Simulation summary

- ZnIn (Pmma): BLYP (remark: doubtful: it relaxed to a cell whose proportions differ from the given one's by over 8%) density of states within about 0.2 eV of the Fermi energy 0.402 states/eV per atom, average vF 10.58 10⁵ m/s